With PBE, we obtain for rhombohedral bismuth a highest zone-centre vibration of the computed cell of 102.6 cm⁻¹.

Calculations on a 2D sheet of CdGeI6 with LDA yield a theoretical smallest direct gap of 0.313 eV.

Calculations on Ge3Sn [P-4m2] (+2% biaxial strain in the (100) plane) with PBE yield a density of states within about 0.2 eV of the Fermi level of 0.083 states/eV per atom, an energy relative to the unstrained cell of 6.869 meV/atom and a mean in-plane stress, positive in tension of 2.067 GPa.

Calculations on Cu6Cs4Te5 [P31m] with PBE yield a theoretical smallest direct gap of 1.981 eV.